Simulation summary

[RPBE on r²SCAN+rVV10 geometries] short-circuited TiN(111)/ZrO₂(001)/TiN(111) capacitor with a polar Pca2_1 film and Ti-terminated electrodes, 8 cation planes thick, rock-salt TiN strained to fit the film, abrupt single-domain model, polarization counted from cubic fluorite, with 1 O added for each outermost cation at its top interface, polarized away from the top interface (remark: the same calculation in HSE06 missed its lab check): electron barrier Φe at the interface with negative bound polarization charge = 1.17 eV, Φn (P pointing toward the interface) = 0.51 eV, hole barrier height for polarization directed away from the interface = 2.80 eV, φBp at the interface where P points from the film into the electrode = 3.46 eV
[r²SCAN+rVV10] parallel-plate capacitor of wurtzite-type Al₀.₆₇Sc₀.₃₃N(0001) with both Pt(111) plates grounded, 8-cation-plane film, zigzag-chain ordered alloy, fcc Pt electrodes strained in-plane to match the film, sharp interfaces, single domain, Al monolayer in place of the interfacial Pt plane of the top electrode, P directed away from the top interface (remark: the same calculation in HSE06 missed its lab check; an electrode reconstructed): electron barrier Φe at the interface with negative bound polarization charge = 2.16 eV, Φn (P pointing toward the interface) = 2.19 eV, hole barrier height for polarization directed away from the interface = 1.17 eV, φBp at the interface where P points from the film into the electrode = 1.14 eV
[r²SCAN+rVV10] short-circuited TaN(111)/Hf₀.₅Zr₀.₅O₂(001)/TaN(111) capacitor with a polar Pca2_1 film and Ta-terminated electrodes, single-domain ordered alloy with 8 cation layers, abrupt contacts to rock-salt TaN strained to the film's lattice, zero of polarization at cubic fluorite, polarized away from the top contact, where 1/2 F is added per outermost cation (remark: the same calculation in HSE06 missed its lab check; an electrode reconstructed): electron barrier Φe at the interface with negative bound polarization charge = 1.36 eV, Φn (P pointing toward the interface) = 1.79 eV, hole barrier height for polarization directed away from the interface = 3.27 eV, φBp at the interface where P points from the film into the electrode = 2.83 eV
[r²SCAN+rVV10] short-circuited IrO₂(100)/Hf₀.₅Zr₀.₅O₂(001)/IrO₂(100) capacitor with a polar Pca2_1 film and O-terminated electrodes, 8 cation planes thick, ordered alloy, rutile IrO2 strained to fit the film, abrupt single-domain model, polarization counted from cubic fluorite, with 1/2 O removed and 1/2 F added for each outermost cation at its top interface, polarized away from the top interface (remark: the same calculation in HSE06 missed its lab check): electron barrier Φe at the interface with negative bound polarization charge = 2.85 eV, Φn (P pointing toward the interface) = 1.60 eV, hole barrier height for polarization directed away from the interface = 1.74 eV, φBp at the interface where P points from the film into the electrode = 2.99 eV
[spin-polarized r²SCAN+rVV10 on geometries relaxed without spin] shorted ferroelectric capacitor with P4mm KNbO₃(001) meeting the terminal Ru plane of RuAl(001) at both interfaces, 16 cation planes, lower termination NbO₂, upper termination KO, CsCl-structured RuAl electrodes epitaxially strained to the film, no intermixing, single domain, P away from the lower interface (remark: the same calculation in HSE06 missed its lab check; the electrode is strained by up to 5.8%; sensitive to the k-mesh; carriers spilled into the film in r2SCAN+rVV10, so barriers and fields reflect a pinned band edge, not the interface): electron barrier Φe at the interface with negative bound polarization charge = 0.44 eV, Φn (P pointing toward the interface) = -0.24 eV, hole barrier height for polarization directed away from the interface = 1.53 eV, φBp at the interface where P points from the film into the electrode = 2.22 eV
[PBEsol with a finer k-mesh on r²SCAN+rVV10 geometries] shorted Zn₀.₆₇Mg₀.₃₃O thin-film capacitor (wurtzite structure, (0001) orientation) with ZrB₂(0001) electrodes terminated by zirconium, thickness 8 cation planes, zigzag-chain ordered alloy (minority cation), AlB₂-type ZrB₂ electrodes strained to the film's lattice, monodomain (remark: the same calculation in HSE06 missed its lab check; an interface reacted; sensitive to the k-mesh; carriers spilled into the film in r2SCAN+rVV10, so barriers and fields reflect a pinned band edge, not the interface): electron barrier Φe at the interface with negative bound polarization charge = -0.71 eV, Φn (P pointing toward the interface) = -0.25 eV, hole barrier height for polarization directed away from the interface = 2.30 eV, φBp at the interface where P points from the film into the electrode = 1.85 eV
[HSE06 band edges on the r²SCAN+rVV10 line-up] short-circuited WN(0001)/ZrO₂(001)/WN(0001) capacitor with a polar Pca2_1 film and N-terminated electrodes, thickness 8 cation planes, NiAs-structured WN strained in plane to the ferroelectric, atomically sharp interfaces, monodomain, polarization with respect to the cubic fluorite phase (remark: this method missed its lab check; the electrode is strained by up to 6.8%; an electrode reconstructed): electron barrier Φe at the interface with negative bound polarization charge = 1.58 eV, φBp at the interface where P points from the film into the electrode = 1.91 eV
[PBEsol on r²SCAN+rVV10 geometries] a shorted capacitor of polar (Pca21) Hf0.5Zr0.5O2 (111) between Ir(111) electrodes, 6 cation planes thick, ordered alloy, fcc Ir strained to fit the film, abrupt single-domain model, polarization counted from cubic fluorite, with 1/2 O removed and 1/2 F added for each outermost cation at its top interface, polarized away from the top interface (remark: the same calculation in HSE06 missed its lab check): electron barrier Φe at the interface with negative bound polarization charge = 1.55 eV, Φn (P pointing toward the interface) = 1.94 eV, hole barrier height for polarization directed away from the interface = 2.46 eV, φBp at the interface where P points from the film into the electrode = 2.06 eV
[PBEsol on r²SCAN+rVV10 geometries] short-circuited TiC(111)/ZrO₂(001)/TiC(111) capacitor with a polar Pca2_1 film and Ti-terminated electrodes, 8 cation monolayers, rocksalt TiC epitaxially strained to the ferroelectric, atomically sharp interfaces, monodomain, P referenced to the Fm-3m fluorite phase (remark: the same calculation in HSE06 missed its lab check; the film became distorted at an interface): electron barrier Φe at the interface with negative bound polarization charge = 0.46 eV, Φn (P pointing toward the interface) = 0.34 eV, hole barrier height for polarization directed away from the interface = 3.38 eV, φBp at the interface where P points from the film into the electrode = 3.49 eV
[PBEsol with a finer k-mesh on r²SCAN+rVV10 geometries] ferroelectric Pca2_1 Hf₀.₅Zr₀.₅O₂(001) film sandwiched between Mo(110) electrodes under short-circuit conditions, 8 cation planes thick, ordered alloy, bcc Mo strained to fit the film, abrupt single-domain model, polarization counted from cubic fluorite, with Mg in place of all the outermost cations and 1 O removed for each outermost cation at its top interface, polarized toward the top interface (remark: the same calculation in HSE06 missed its lab check; the film became distorted at an interface): electron barrier Φe at the interface with negative bound polarization charge = 1.46 eV, Φn (P pointing toward the interface) = 2.05 eV, hole barrier height for polarization directed away from the interface = 2.58 eV, φBp at the interface where P points from the film into the electrode = 1.99 eV
[r²SCAN+rVV10] parallel-plate capacitor of wurtzite-type Al₀.₆₇Sc₀.₃₃N(0001) with both Mo(110) plates grounded, 8 cation planes thick, ordered alloy with zigzag chains of the rarer cation, bcc Mo strained to fit the film, single domain, with Si in place of all the outermost cations at its top interface, polarized toward the top interface (remark: the same calculation in HSE06 missed its lab check): electron barrier Φe at the interface with negative bound polarization charge = 1.03 eV, Φn (P pointing toward the interface) = 2.05 eV, hole barrier height for polarization directed away from the interface = 2.35 eV, φBp at the interface where P points from the film into the electrode = 1.33 eV
[HSE06 band edges on the r²SCAN+rVV10 line-up] shorted capacitor of tetragonal (P4mm) BaTiO₃ (001) on SrO-ended SrRuO₃(001) and under SrO-ended SrMoO₃(001), 17 cation planes thick, ending in TiO2, cubic perovskite SrRuO3 and cubic perovskite SrMoO3 strained to fit the film, abrupt single-domain model, polarized away from the top interface (remark: this method missed its lab check; sensitive to the k-mesh; sensitive to spin; a band edge is near the Fermi level in r2SCAN+rVV10, so carriers may spill into the film): electron barrier Φe at the interface with negative bound polarization charge = 0.75 eV, Φn (P pointing toward the interface) = 0.55 eV, hole barrier height for polarization directed away from the interface = 2.58 eV, φBp at the interface where P points from the film into the electrode = 2.78 eV
[PBEsol with a finer k-mesh on r²SCAN+rVV10 geometries] ferroelectric Pca2_1 ZrO₂(001) film sandwiched between W(110) electrodes under short-circuit conditions, 8 cation planes thick, bcc W strained to fit the film, abrupt single-domain model, polarization counted from cubic fluorite, with 1/2 O added for each outermost cation at its top interface, polarized toward the top interface (remark: the same calculation in HSE06 missed its lab check): electron barrier Φe at the interface with negative bound polarization charge = 1.27 eV, Φn (P pointing toward the interface) = 1.05 eV, hole barrier height for polarization directed away from the interface = 2.58 eV, φBp at the interface where P points from the film into the electrode = 2.80 eV
[HSE06 band edges on the r²SCAN+rVV10 line-up] ferroelectric Pca2_1 Hf₀.₅Zr₀.₅O₂(001) film sandwiched between W(110) electrodes under short-circuit conditions, 8 cation planes thick, ordered alloy, bcc W strained to fit the film, abrupt single-domain model, polarization counted from cubic fluorite, with Mg in place of all the outermost cations and 1 O removed for each outermost cation at its top interface, polarized away from the top interface (remark: this method missed its lab check; the film became distorted at an interface): electron barrier Φe at the interface with negative bound polarization charge = 3.12 eV, Φn (P pointing toward the interface) = 2.37 eV, hole barrier height for polarization directed away from the interface = 2.68 eV, φBp at the interface where P points from the film into the electrode = 3.42 eV
[PBEsol with a finer k-mesh on r²SCAN+rVV10 geometries] short-circuited RuO₂(100)/Hf₀.₅Zr₀.₅O₂(001)/RuO₂(100) capacitor with a polar Pca2_1 film and O-terminated electrodes, 8 cation planes thick, ordered alloy, rutile RuO2 strained to fit the film, abrupt single-domain model, polarization counted from cubic fluorite, with 1/2 O added for each outermost cation at its top interface, polarized away from the top interface (remark: the same calculation in HSE06 missed its lab check; sensitive to spin; the film became distorted at an interface): electron barrier Φe at the interface with negative bound polarization charge = 3.58 eV, Φn (P pointing toward the interface) = 1.87 eV, hole barrier height for polarization directed away from the interface = 0.47 eV, φBp at the interface where P points from the film into the electrode = 2.18 eV
[r²SCAN+rVV10] a shorted capacitor of polar (Pca21) Hf0.5Zr0.5O2 (001) between HfN(001) electrodes, 8 cation planes thick, ordered alloy, rock-salt HfN strained to fit the film, abrupt single-domain model, polarization counted from cubic fluorite (remark: the same calculation in HSE06 missed its lab check; the film became distorted at an interface): electron barrier Φe at the interface with negative bound polarization charge = 1.97 eV, Φn (P pointing toward the interface) = 0.98 eV, hole barrier height for polarization directed away from the interface = 2.63 eV, φBp at the interface where P points from the film into the electrode = 3.62 eV
[RPBE on r²SCAN+rVV10 geometries] shorted parallel-plate capacitor made of (0001)-oriented WZ Al₀.₆₇Sc₀.₃₃N and (111)-oriented, titanium-terminated TiN electrodes, 8-cation-plane film with zigzag chains of the minority cation, rock-salt TiN strained to the film lattice, abrupt single-domain model, top interface with W substituted for the electrode's first-plane metal, P directed away from it (remark: the same calculation in HSE06 missed its lab check; the electrode is strained by up to 5.6%; an electrode reconstructed): electron barrier Φe at the interface with negative bound polarization charge = 0.62 eV, Φn (P pointing toward the interface) = 1.55 eV, hole barrier height for polarization directed away from the interface = 2.42 eV, φBp at the interface where P points from the film into the electrode = 1.50 eV
[HSE06 band edges on the r²SCAN+rVV10 line-up] short-circuited Pt(111)/Hf₀.₅Zr₀.₅O₂(111)/Pt(111) capacitor with the film in the ferroelectric Pca2_1 phase, 10 cation layers thick, ordered alloy, fcc Pt strained to match the film, abrupt interfaces, single domain, polarization relative to cubic fluorite (remark: this method missed its lab check; an electrode reconstructed): electron barrier Φe at the interface with negative bound polarization charge = 2.85 eV, Φn (P pointing toward the interface) = 2.82 eV, hole barrier height for polarization directed away from the interface = 2.89 eV, φBp at the interface where P points from the film into the electrode = 2.92 eV
[LDA on r²SCAN+rVV10 geometries] short-circuited TiN(111)/Hf₀.₅Zr₀.₅O₂(001)/TiN(111) capacitor with a polar Pca2_1 film and N-terminated electrodes, 8 cation planes thick, ordered alloy, rock-salt TiN strained to fit the film, abrupt single-domain model, polarization counted from cubic fluorite, with 1 O removed for each outermost cation at its top interface, polarized toward the top interface (remark: the same calculation in HSE06 missed its lab check; an electrode reconstructed): electron barrier Φe at the interface with negative bound polarization charge = 1.22 eV, Φn (P pointing toward the interface) = 0.47 eV, hole barrier height for polarization directed away from the interface = 2.72 eV, φBp at the interface where P points from the film into the electrode = 3.48 eV
[HSE06 band edges on the r²SCAN+rVV10 line-up] a shorted capacitor of polar (Pca21) HfO2 (111) between Ru(0001) electrodes, 6 cation planes thick, hcp Ru strained to fit the film, abrupt single-domain model, polarization counted from cubic fluorite, with 1/2 O added for each outermost cation at its top interface, polarized away from the top interface (remark: this method missed its lab check): electron barrier Φe at the interface with negative bound polarization charge = 3.10 eV, Φn (P pointing toward the interface) = 2.76 eV, hole barrier height for polarization directed away from the interface = 2.99 eV, φBp at the interface where P points from the film into the electrode = 3.32 eV
[HSE06 band edges on the r²SCAN+rVV10 line-up] short-circuited Au(111)/ZrO₂(111)/Au(111) capacitor with the film in the ferroelectric Pca2_1 phase, 6 cation monolayers, single-domain state, abrupt contacts to face-centred cubic Au strained onto the film, P defined relative to centrosymmetric cubic fluorite (remark: this method missed its lab check; the electrode is strained by up to 6.8%; an electrode reconstructed): electron barrier Φe at the interface with negative bound polarization charge = 2.58 eV, Φn (P pointing toward the interface) = 2.26 eV, hole barrier height for polarization directed away from the interface = 2.98 eV, φBp at the interface where P points from the film into the electrode = 3.29 eV
[r²SCAN+rVV10] a shorted capacitor of wurtzite Al0.86B0.14N (0001) between N-ended TaN(111) electrodes, 8 cation planes thick, ordered alloy with zigzag chains of the rarer cation, rock-salt TaN strained to fit the film, single domain (remark: the same calculation in HSE06 missed its lab check; an electrode reconstructed; an interface reacted): electron barrier Φe at the interface with negative bound polarization charge = 3.25 eV, Φn (P pointing toward the interface) = 3.97 eV, hole barrier height for polarization directed away from the interface = 1.93 eV, φBp at the interface where P points from the film into the electrode = 1.21 eV
[PBEsol with a finer k-mesh on r²SCAN+rVV10 geometries] short-circuited TaN(111)/HfO₂(100)/TaN(111) heterostructure with Ta-terminated TaN and with HfO₂ in the tetragonal P42/nmc phase, 8 cation planes, clamped to the polar-phase lattice, pseudocubic indexing, fourfold axis in-plane along the polar phase's long axis, rock-salt TaN electrodes lattice-matched to the film, ideally abrupt, monodomain (remark: the same calculation in HSE06 missed its lab check; an electrode reconstructed): electron barrier height averaged over both interfaces = 0.69 eV, hole injection barrier averaged over the top and bottom electrodes = 3.90 eV
[HSE06 band edges on the r²SCAN+rVV10 line-up] shorted parallel-plate capacitor made of (0001)-oriented WZ Al₀.₈₆B₀.₁₄N and (111)-oriented, nitrogen-terminated NbN electrodes, single-domain film of 8 cation layers, zigzag-chain ordering of the minority cation, NaCl-type NbN coherently strained to the film (remark: this method missed its lab check; an electrode reconstructed; an interface reacted): electron barrier Φe at the interface with negative bound polarization charge = 3.57 eV, Φn (P pointing toward the interface) = 2.62 eV, hole barrier height for polarization directed away from the interface = 1.87 eV, φBp at the interface where P points from the film into the electrode = 2.82 eV
[r²SCAN+rVV10] a shorted capacitor of wurtzite AlN (0001) between Ru(0001) electrodes, 16 cation planes thick, hcp Ru strained to fit the film, abrupt single-domain model (remark: the same calculation in HSE06 missed its lab check; sensitive to the k-mesh): electron barrier Φe at the interface with negative bound polarization charge = 3.06 eV, Φn (P pointing toward the interface) = 3.18 eV, hole barrier height for polarization directed away from the interface = 1.87 eV, φBp at the interface where P points from the film into the electrode = 1.75 eV
[r²SCAN+rVV10] ferroelectric Pca2_1 ZrO₂(001) film sandwiched between Mo(110) electrodes under short-circuit conditions, 8 cation planes thick, bcc Mo strained to fit the film, abrupt single-domain model, polarization counted from cubic fluorite, with 1/2 O removed for each outermost cation at its top interface, polarized away from the top interface (remark: the same calculation in HSE06 missed its lab check): electron barrier Φe at the interface with negative bound polarization charge = 1.34 eV, Φn (P pointing toward the interface) = 1.41 eV, hole barrier height for polarization directed away from the interface = 3.07 eV, φBp at the interface where P points from the film into the electrode = 3.01 eV
[PBEsol on r²SCAN+rVV10 geometries] RuAl(110)/wz-ZnO(0001)/RuAl(110) stack in short circuit, 8-cation-layer film, RuAl electrodes (CsCl structure) strained to the film's lattice, monodomain, sharp interfaces (remark: the same calculation in HSE06 missed its lab check; the electrode is strained by up to 6.2%; an electrode reconstructed; carriers spilled into the film in r2SCAN+rVV10, so barriers and fields reflect a pinned band edge, not the interface): electron barrier Φe at the interface with negative bound polarization charge = -1.07 eV, Φn (P pointing toward the interface) = -0.06 eV, hole barrier height for polarization directed away from the interface = 1.77 eV, φBp at the interface where P points from the film into the electrode = 0.76 eV
[HSE06 band edges on the r²SCAN+rVV10 line-up] short-circuited MoN(0001)/ZrO₂(001)/MoN(0001) capacitor with a polar Pca2_1 film and Mo-terminated electrodes, thickness 8 cation planes, NiAs-structured MoN strained in plane to the ferroelectric, atomically sharp interfaces, monodomain, polarization with respect to the cubic fluorite phase (remark: this method missed its lab check; the electrode is strained by up to 7.6%): electron barrier Φe at the interface with negative bound polarization charge = 1.53 eV, Φn (P pointing toward the interface) = 2.45 eV, hole barrier height for polarization directed away from the interface = 4.02 eV, φBp at the interface where P points from the film into the electrode = 3.10 eV
[r²SCAN+rVV10] parallel-plate capacitor of wurtzite-type AlN(0001) with both Pt(111) plates grounded, 8 cation planes thick, fcc Pt strained to fit the film, single domain, with 1/3 O added for each outermost cation at its top interface, polarized away from the top interface (remark: the same calculation in HSE06 missed its lab check; an electrode reconstructed; an interface reacted): electron barrier Φe at the interface with negative bound polarization charge = 3.32 eV, Φn (P pointing toward the interface) = 3.47 eV, hole barrier height for polarization directed away from the interface = 1.61 eV, φBp at the interface where P points from the film into the electrode = 1.47 eV
[r²SCAN+rVV10] T-phase (P4mm) PbTiO₃ (001) layer between two grounded Ag (001) contacts, film of 16 cation planes, TiO₂ (bottom) and PbO (top) terminations, fcc Ag electrodes coherently strained to the film, sharp interfaces, monodomain, spontaneously switched from P down to P up (remark: the same calculation in HSE06 missed its lab check; the electrode is strained by up to 5.0%; sensitive to the k-mesh; a band edge is near the Fermi level in r2SCAN+rVV10, so carriers may spill into the film): electron barrier Φe at the interface with negative bound polarization charge = 1.05 eV, Φn (P pointing toward the interface) = 0.16 eV, hole barrier height for polarization directed away from the interface = 0.94 eV, φBp at the interface where P points from the film into the electrode = 1.83 eV
[HSE06 band edges on the r²SCAN+rVV10 line-up] VN(001)/wz-Al₀.₆₇Sc₀.₃₃N(0001)/VN(001) stack in short circuit, 8-cation-plane alloy slab with ordered zigzag chains of the minor cation, VN in the NaCl structure epitaxially strained to the slab, atomically abrupt contacts, no domain walls (remark: this method missed its lab check; sensitive to spin): electron barrier Φe at the interface with negative bound polarization charge = 1.77 eV, Φn (P pointing toward the interface) = 0.96 eV, hole barrier height for polarization directed away from the interface = 2.16 eV, φBp at the interface where P points from the film into the electrode = 2.97 eV
[LDA on r²SCAN+rVV10 geometries] short-circuited ZrB₂(0001)/Hf₀.₅Zr₀.₅O₂(001)/ZrB₂(0001) capacitor with a polar Pca2_1 film and Zr-terminated electrodes, idealized single-domain stack with sharp interfaces, ordered alloy film of 8 cation planes, its in-plane lattice imposed on ZrB₂ (AlB₂ prototype), polarization taken as the change from cubic fluorite (remark: the same calculation in HSE06 missed its lab check; the film became distorted at an interface): electron barrier Φe at the interface with negative bound polarization charge = 0.84 eV, Φn (P pointing toward the interface) = 0.24 eV